* hexagonal InB₃O₆ (space group P6₃mc, no. 186): r²SCAN modulus of rigidity (G) 69 GPa, elastic modulus 177 GPa
* La3CuGeSe7 (space group P63): HSE06 formation enthalpy -1.62 eV atom⁻¹
* orthorhombic Ta₄SiTe₄ (100) surface (space group Pbam, no. 55): r²SCAN+rVV10 (remark: perhaps lowered by a distortion) surface formation energy 0.17 J/m²
* hexagonal ScTi (space group P6̄m2, no. 187), no spin: r²SCAN+rVV10 formation enthalpy 0.14 eV atom⁻¹
* monoclinic Ti₅MoN₆ (space group C2/m, no. 12): PBEsol crystal density 6.20 g/cm³, energy relative to competing phases 30 meV atom⁻¹, N(EF) 0.43 per eV per atom
* cubic ordered Ga₀.₈₇₅Al₀.₁₂₅As (space group F4̄3m, no. 216): r²SCAN magnetic moment 0.00 Bohr magnetons per atom
* orthorhombic Ba₂MnTe₃ (100) surface (space group Pnma, no. 62): r²SCAN+rVV10 surface formation energy 0.58 J/m²
* cubic Co₇Pt (space group Fm3̄m, no. 225), dilute-limit Sn incorporation: r²SCAN tin heat of solution 0.40 eV, solution enthalpy ΔH_sol of Sn at the solid solubility limit 1.15 eV, ΔV_rel(Sn) 7.7 Å3
* trigonal Mg₂ZnO₃ (space group P3̄m1, no. 164), phosphorus at an interstitial site: the study of a defect (r²SCAN, against HSE06's band edges) ΔHf of the defect at EF = E_VBM + Eg/2 in its most favorable growth limit 6.10 eV, ΔEf of the interstitial (EF at mid-gap, μ of the pure element) 4.64 eV
* hexagonal Zr₅TiN₆ (space group P6₃/mcm, no. 193): r²SCAN formation enthalpy -1.92 eV atom⁻¹
* monoclinic Tl₈Ti₈W₇SeO₄₀F₈ (space group C2, no. 5): r²SCANh formation enthalpy -2.46 eV atom⁻¹
* Sr2La2O5 (space group Cmce): the study of doping limits (r²SCAN, against HSE06's band edges) E_CBM − E_pin for n-type doping 0.72 eV, VBM-referenced Fermi energy at the hole-doping limit 1.43 eV, lower of the n-type and p-type doping limits 0.72 eV